Simulation summary

Formula  Case  Method  Remark  Mean Br-Ru ICOHP (added Br bonded to 3 Ru, in an fcc hollow) [eV]  Mean Br-Ru bond order ICOBI (added Br bonded to 3 Ru, in an fcc hollow)
initially bare Ru(0001), after adsorbing 1.3 Br per nm²  0.76 nm² cell  r²SCAN+rVV10  from a provisional projection  -1.77  0.29